compound; case; theory; remark; result
rupture of the Ti–N bond of Ti(OH)3-NHTi(OH)3 (a molecular model of the oxidised surface of titanium nitride) by the H2PO4⁻ anion in water; 3 additional explicit waters, etchant concentration 1 mol/L, via initial coordination of the entering group to the metal; ωB97M-V/SMD//B3LYP-D4; "this method missed its lab check; a lower path may exist; another path, with a much lower barrier, may be taken instead; the metal has fewer neighbors than in many solids, so may react far more easily than its film; the metal may hold too few waters; ωB97M-V's barriers on metals are below measured ones; forms with a further bridge, which can be much lower, were left out"; "gas-phase ΔE_el part of the activation Gibbs energy at 25 °C 4.3 kJ/mol; implicit solvation term in ΔG‡ (25 °C) 49.8 kJ/mol; ZPE part of the Gibbs barrier (25 °C) -12.2 kJ/mol; thermal enthalpy contribution to the Gibbs free energy of activation at 25 °C 2.7 kJ/mol; entropy term (-TΔS) of the free energy barrier at 25 °C -8.4 kJ/mol"
aqueous cleavage of the Si-Si bond of Si(OH)F-Si on an edge of a ten-atom cage cut from silicon and capped with H, as on a (100) face (a cluster model of silicon) by acid hydrolysis with H3O⁺; 3 extra explicit H2O, [etchant] = 1 M, associative pathway; ωB97M-V/SMD//B3LYP-D4; "this method missed its lab check; probably too high, as the hydronium must stay beside the bond"; "gas-phase ΔE_el part of the activation Gibbs energy at 25 °C 210.6 kJ/mol; implicit solvation term in ΔG‡ (25 °C) -162.3 kJ/mol; ZPE part of the Gibbs barrier (25 °C) 11.4 kJ/mol; thermal enthalpy contribution to the Gibbs free energy of activation at 25 °C -6.4 kJ/mol; entropy term (-TΔS) of the free energy barrier at 25 °C 65.8 kJ/mol"
the aqueous cleavage of the B-O bond of B(OH)2-OSi(OH)3 (a cluster model of borosilicate glass) by HF; 1 further explicit water, etchant at 1 mol/L, associative path; ωB97M-V/SMD//B3LYP-D4; this method missed its lab check; "gas-phase ΔE_el part of the activation Gibbs energy at 25 °C 9.4 kJ/mol; implicit solvation term in ΔG‡ (25 °C) -0.5 kJ/mol; ZPE part of the Gibbs barrier (25 °C) 9.9 kJ/mol; thermal enthalpy contribution to the Gibbs free energy of activation at 25 °C -2.9 kJ/mol; entropy term (-TΔS) of the free energy barrier at 25 °C 50.6 kJ/mol"
aqueous cleavage of the Si-O bond of Si(OH)3-OGe(OH)3 (a cluster model of SiGe's oxide) by HO2⁻ (keeping its O-O bond); 3 extra explicit H2O, [etchant] = 1 M, associative pathway; ωB97M-V/SMD//B3LYP-D4; this method missed its lab check; "gas-phase ΔE_el part of the activation Gibbs energy at 25 °C 46.1 kJ/mol; implicit solvation term in ΔG‡ (25 °C) 5.5 kJ/mol; ZPE part of the Gibbs barrier (25 °C) 0.1 kJ/mol; thermal enthalpy contribution to the Gibbs free energy of activation at 25 °C -2.2 kJ/mol; entropy term (-TΔS) of the free energy barrier at 25 °C 5.2 kJ/mol"
Si-Si scission by OH⁻(aq) (Si model cluster: Si(SiH3)(OH)2-SiH3); 2 extra explicit H2O, [etchant] = 1 M, associative pathway; ωB97M-V/SMD//B3LYP-D4; this method missed its lab check; "gas-phase ΔE_el part of the activation Gibbs energy at 25 °C 35.3 kJ/mol; implicit solvation term in ΔG‡ (25 °C) 4.6 kJ/mol; ZPE part of the Gibbs barrier (25 °C) -1.3 kJ/mol; thermal enthalpy contribution to the Gibbs free energy of activation at 25 °C -3.9 kJ/mol; entropy term (-TΔS) of the free energy barrier at 25 °C 9.3 kJ/mol"
the aqueous cleavage of the Si-H bond of Si(OH)3-H by NH2O⁻; 3 further explicit waters, etchant at 1 mol/L, associative path; ωB97M-V/SMD//B3LYP-D4; this method missed its lab check; "gas-phase ΔE_el part of the activation Gibbs energy at 25 °C 77.3 kJ/mol; implicit solvation term in ΔG‡ (25 °C) -1.0 kJ/mol; ZPE part of the Gibbs barrier (25 °C) -12.1 kJ/mol; thermal enthalpy contribution to the Gibbs free energy of activation at 25 °C -1.0 kJ/mol; entropy term (-TΔS) of the free energy barrier at 25 °C 1.9 kJ/mol"
acid hydrolysis of the Ge–O bond in Ge(OH)F2-OSiH3 (a cluster model of SiGe oxide) with aqueous H3O⁺; 3 extra explicit H2O, [etchant] = 1 M, associative pathway; ωB97M-V/SMD//B3LYP-D4; "this method missed its lab check; probably too high, as the hydronium must stay beside the bond"; "gas-phase ΔE_el part of the activation Gibbs energy at 25 °C -13.5 kJ/mol; implicit solvation term in ΔG‡ (25 °C) -9.7 kJ/mol; ZPE part of the Gibbs barrier (25 °C) 14.0 kJ/mol; thermal enthalpy contribution to the Gibbs free energy of activation at 25 °C -6.0 kJ/mol; entropy term (-TΔS) of the free energy barrier at 25 °C 66.1 kJ/mol"
the aqueous cleavage of the Si-O bond of Si(OH)3-OH by water; 2 further explicit waters, in pure water, associative path; ωB97M-V/SMD//B3LYP-D4; this method missed its lab check; "gas-phase ΔE_el part of the activation Gibbs energy at 25 °C 30.9 kJ/mol; implicit solvation term in ΔG‡ (25 °C) 2.1 kJ/mol; ZPE part of the Gibbs barrier (25 °C) 14.9 kJ/mol; thermal enthalpy contribution to the Gibbs free energy of activation at 25 °C -8.2 kJ/mol; entropy term (-TΔS) of the free energy barrier at 25 °C 58.2 kJ/mol"
wet-chemical oxidation of the Si-Ge bond of the SiGe model cluster Si(OH)3-GeH3 by AcOOH with HF in water; stepwise oxidation mechanism, with 3 additional explicit waters, etchant as a preformed complex at 1 M; ωB97M-V/SMD//B3LYP-D4; "this method missed its lab check; ωB97M-V's barriers for Ge and SiGe are far above those from measured etch rates"; "gas-phase ΔE_el part of the activation Gibbs energy at 25 °C 40.2 kJ/mol; implicit solvation term in ΔG‡ (25 °C) -19.4 kJ/mol; ZPE part of the Gibbs barrier (25 °C) 8.6 kJ/mol; thermal enthalpy contribution to the Gibbs free energy of activation at 25 °C -2.5 kJ/mol; entropy term (-TΔS) of the free energy barrier at 25 °C 58.6 kJ/mol"
aqueous-phase scission of the germanium–silicon bond in GeH2(SiH3)-SiH3 (a molecular model for SiGe) by the OH⁻ ion; no further explicit waters, etchant at 1 mol/L, direct path with no adduct; ωB97M-V/SMD//B3LYP-D4; "this method missed its lab check; with so few waters the barrier may be far off; ωB97M-V's barriers for Ge and SiGe are far above those from measured etch rates"; "gas-phase ΔE_el part of the activation Gibbs energy at 25 °C -111.6 kJ/mol; implicit solvation term in ΔG‡ (25 °C) 171.1 kJ/mol; ZPE part of the Gibbs barrier (25 °C) -9.0 kJ/mol; thermal enthalpy contribution to the Gibbs free energy of activation at 25 °C -1.2 kJ/mol; entropy term (-TΔS) of the free energy barrier at 25 °C 28.5 kJ/mol"
the aqueous cleavage of the Ti-O bond of Ti(OH)F2-OTi(OH)3 (a cluster model of TiO2) by F⁻; 3 further explicit waters, etchant at 1 mol/L, a path on which the metal first binds the new group; ωB97M-V/SMD//B3LYP-D4; "this method missed its lab check; the metal has fewer neighbors than in many solids, so may react far more easily than its film; the metal may hold too few waters; ωB97M-V's barriers on metals are below measured ones; forms with a further bridge, which can be much lower, were left out"; "gas-phase ΔE_el part of the activation Gibbs energy at 25 °C 30.0 kJ/mol; implicit solvation term in ΔG‡ (25 °C) 19.9 kJ/mol; ZPE part of the Gibbs barrier (25 °C) -11.6 kJ/mol; thermal enthalpy contribution to the Gibbs free energy of activation at 25 °C -3.8 kJ/mol; entropy term (-TΔS) of the free energy barrier at 25 °C 6.7 kJ/mol"
the aqueous cleavage of the Ti-N bond of Ti(NH2)3-NHTi(NH2)3 (a cluster model of a nitrogen-rich nitride of Ti) by HO2⁻ (keeping its O-O bond); 3 further explicit waters, etchant at 1 mol/L, a path on which the metal first binds the new group; ωB97M-V/SMD//B3LYP-D4; "this method missed its lab check; the metal has fewer neighbors than in many solids, so may react far more easily than its film; the metal may hold too few waters; ωB97M-V's barriers on metals are below measured ones; forms with a further bridge, which can be much lower, were left out"; "gas-phase ΔE_el part of the activation Gibbs energy at 25 °C -0.7 kJ/mol; implicit solvation term in ΔG‡ (25 °C) 52.0 kJ/mol; ZPE part of the Gibbs barrier (25 °C) -4.3 kJ/mol; thermal enthalpy contribution to the Gibbs free energy of activation at 25 °C -1.8 kJ/mol; entropy term (-TΔS) of the free energy barrier at 25 °C 0.8 kJ/mol"
aqueous cleavage of the Si-N bond of Si(OSi(OH)3)(OH)2-NHSiH3 (a cluster model of nitride with silica on it) by H3PO4 with H3O⁺; associative reaction path, 1 M etchant as a preformed complex, 3 added explicit waters; ωB97M-V/SMD//B3LYP-D4; "this method missed its lab check; ωB97M-V's Si-N barriers are far below those from measured etch rates"; "gas-phase ΔE_el part of the activation Gibbs energy at 25 °C -123.4 kJ/mol; implicit solvation term in ΔG‡ (25 °C) 48.7 kJ/mol; ZPE part of the Gibbs barrier (25 °C) 30.8 kJ/mol; thermal enthalpy contribution to the Gibbs free energy of activation at 25 °C -9.1 kJ/mol; entropy term (-TΔS) of the free energy barrier at 25 °C 79.1 kJ/mol"
the aqueous cleavage of the Si-Ge bond of SiH(GeH3)F-GeH3 (a cluster model of SiGe) by OH⁻; 3 further explicit waters, etchant at 1 mol/L, associative path; ωB97M-V/SMD//B3LYP-D4; "this method missed its lab check; ωB97M-V's barriers for Ge and SiGe are far above those from measured etch rates"; "gas-phase ΔE_el part of the activation Gibbs energy at 25 °C -61.7 kJ/mol; implicit solvation term in ΔG‡ (25 °C) 37.4 kJ/mol; ZPE part of the Gibbs barrier (25 °C) 1.5 kJ/mol; thermal enthalpy contribution to the Gibbs free energy of activation at 25 °C -1.8 kJ/mol"
Si-Si scission by OH⁻(aq) (Si model cluster: Si(SiH3)2(OH)-SiH3); etchant at 1 mol/L, no additional explicit waters, associative path; ωB97M-V/SMD//B3LYP-D4; "this method missed its lab check; with so few waters the barrier may be far off"; "gas-phase ΔE_el part of the activation Gibbs energy at 25 °C 39.3 kJ/mol; implicit solvation term in ΔG‡ (25 °C) 13.2 kJ/mol; ZPE part of the Gibbs barrier (25 °C) -0.3 kJ/mol; thermal enthalpy contribution to the Gibbs free energy of activation at 25 °C -3.4 kJ/mol; entropy term (-TΔS) of the free energy barrier at 25 °C 9.3 kJ/mol"
the aqueous cleavage of the Si-O bond of Si(OH)F2-OSi(OH)3 (a cluster model of SiO2) by OH⁻ with N(CH3)4⁺; 3 further explicit waters, etchant at 1 mol/L, its parts already together, associative path; ωB97M-V/SMD//B3LYP-D4; this method missed its lab check; "gas-phase ΔE_el part of the activation Gibbs energy at 25 °C 66.3 kJ/mol; implicit solvation term in ΔG‡ (25 °C) 8.8 kJ/mol; ZPE part of the Gibbs barrier (25 °C) -2.8 kJ/mol; thermal enthalpy contribution to the Gibbs free energy of activation at 25 °C -2.2 kJ/mol; entropy term (-TΔS) of the free energy barrier at 25 °C 3.3 kJ/mol"